DFT-HSE06 gives monoclinic HgCd₃SSe₃ (Cm) a highest Gamma-point phonon wavenumber of the calculated cell of 259.8 cm-1.
MACE-MPA-0 (machine-learned potential) predicts that rhombohedral calcium bismuth titanium oxide CaBi₂TiO₆ (R3) has a cell volume per atom of 15 Å3/atom.
optB88-vdW predicts that rhombohedral hafnium zirconium carbide HfZr₂C₂ (R3̄m) has a density of electronic states g(E) within roughly 0.2 eV on either side of the Fermi level of 0.423 states/eV per atom.
HSE06+D3 gives trigonal Cd₃Ga₃Te₂SeI₃ (P31m) a computed smallest direct gap of 1.737 eV.
DFT-r2SCAN predicts that TaV2W2Mo (Amm2) (on the lattice of TaNb2W2Mo) has a dimensionless electron–phonon coupling λ_el-ph of 0.688 and a mean free path of electrons at 300 K of 4.590 nm.
MACE-MPA-0 (machine-learned potential) predicts that orthorhombic hafnium niobium carbide Hf₃NbC₄ (Cmmm) has a VRH shear modulus G of 201.1 GPa, an isotropic Young's modulus in the Voigt–Reuss–Hill (VRH) scheme of 491.8 GPa, a ν_H of 0.223, a v_L (polycrystal) of 7.008 km s⁻¹, a polycrystalline transverse sound velocity of 4.186 km s⁻¹ and an elastic Debye temperature θ_D of 598.6 K.
WC gives tetragonal SrGe₂Bi (P4/mmm) a density of electronic states g(E) within roughly 0.2 eV on either side of the Fermi level of 0.591 states/eV per atom.
PET-OMat-S (machine-learned potential) gives trigonal intermetallic NiCu₃Ga₂ (P3̄m1) a lowest ω_opt(Γ) (< 0 if imaginary) of 45.80 cm-1.
PET-OMAD-S (machine-learned potential) gives tetragonal Zr₄Ti₄Si₃Ge (I4mm) a polycrystalline transverse sound velocity of 3.191 km s⁻¹ and an elastic Debye temperature θ_D of 409.8 K.
r²SCAN+rVV10 gives InHBr2 (P63/mmc) a computed smallest direct gap of 1.604 eV.
LAK predicts that L12 Pt₃Ag (+1.6% strain along the [001] axis, no transverse cell relaxation) has an average electron speed at the Fermi level of 3.993 10⁵ m/s, a strain energy per atom of 2.641 meV atom⁻¹ and a stress along the uniaxial loading direction (positive for tension) of 2.998 GPa.
r²SCAN+rVV10 gives rhombohedral barium zinc germanide Ba₂ZnGe (R3m) a heat of formation of -0.5 eV per atom.
HSE06+BSE predicts that orthorhombic SrAgAsO₄ (Cmcm) has a binding energy E_bind of the lowest momentum-direct exciton of 0.771 eV and an index of refraction at 589 nm (excitons included) of 1.916.
DFT-PBEsol gives monoclinic Cu₂TiSTe₂ (C2/m) (remark: without LO-TO splitting) a highest phonon wavenumber at q = 0 (without LO–TO splitting) of 320 cm-1.
DFT-HSE06 predicts that hexagonal intermetallic Pd₃Cu₂In (P6̄m2) has a density of electronic states g(E) within roughly 0.2 eV on either side of the Fermi level of 0.641 states/eV per atom.
AM05 gives cubic intermetallic YCu₂Sn (Fm3̄m) a cell volume per atom of 17 Å3/atom.